DFT results

crystal; space group; experimental value; theory; result
ZnSiN2; R3m; -; GW (G₀W₀@PBE); calculated smallest direct gap 2.010 eV
ZnCd3S4; P-43m; -; Stillinger-Weber (force field); energy of mixing from ZnS and CdS in the F-43m structure 16.88 meV/atom
α-scandium; -; resistivity = 61 μΩ cm (hcp); PBEsol; phonon-limited resistivity at 300 K 41 μΩ cm
Ta3Ru2Al; P4/mmm; -; r2SCAN; resistivity times mean free path, ρλ (along c) 52.82 10⁻¹⁶ Ω m²